Calculated properties

Calculations on a single Ta adatom on monolayer h-BN under 3% of biaxial tension with r2SCAN+rVV10 yield a shortest distance to an B atom at the most stable adsorption site of 2.22 Å, a vertical adatom height in the most favourable adsorption site, referenced to the clean surface's outermost atom of 1.90 Å, a QTAIM (Bader) charge at the minimum-energy site of 0.55 e and an unsigned Hirshfeld spin moment of the adatom in its ground-state adsorption site of 2.51 μ_B.